Al(CH3)Cl2(ads) → AlCl2(ads) + CH3(ads) on Ni2Al3(10-11) with Al termination was studied in RPBE//rev-vdW-DF2, where its activation barrier from the adsorbed reactant equals 0.66 eV and its energy of the transition state relative to the gas-phase reactant equals -0.95 eV.